Calculated properties

At the r2SCAN level, the Zr6N5(10-1) surface (space group C2/m, #12) shows a work function φ of 2.7 eV. According to r2SCAN, the TiNb4C4(001) surface (space group I4/m, #87) has a work function φ of 3.7 eV. At the r2SCAN level, the PtBiSb(110) surface (space group P213, #198) shows a work function φ of 4.4 eV. At the r2SCAN level, the antiperovskite Ce3AlN(221) surface shows a work function φ of 2.9 eV. According to r2SCAN, the (01-18) surface of Mn2Pd4InSn (space group R-3m) has a work function φ of 4.4 eV. According to r²SCAN+rVV10, the Ti2ReOs(331) surface (space group Fm-3m, #225) has a work function φ of 4.4 eV. At the r2SCAN level, the TaFeAs(013) surface (space group Pnma, #62) shows a work function φ of 4.2 eV. According to r2SCAN, the La2WN3(10-1) surface (space group C2/m, #12) has a work function φ of 2.1 eV.